BaAuBi (P63/mmc), (10-13) surface / r2SCAN+rVV10 / surface energy: 0.73 J/m2
Ba3ScRuAsO4 (P4/nmm, No. 129), (001) surface plane / DFT (PBEsol) / surface energy: 0.42 J/m2
BeGaAl2GeN5 (C2221, No. 20), (051) surface plane / r2SCAN meta-GGA / surface energy: 2.36 J/m2
SiTe4O4F20 (I-4), (211) surface / r2SCAN+rVV10 / surface energy: 0.09 J/m2
WFeAl2Si2 (F222, No. 22), (001) surface plane, no spin / r2SCAN meta-GGA (remark: may be polar) / surface energy: 1.93 J/m2
NaSrSb (P-62m), (21-31) surface / r2SCAN meta-GGA (remark: may be polar) / surface energy: 0.65 J/m2
YNi2 (P6/mmm, No. 191), (11-22) surface plane / r2SCAN meta-GGA / surface energy: 1.58 J/m2
MgZnSi2O6 (R3), (01-15) surface / r2SCAN meta-GGA / surface energy: 1.12 J/m2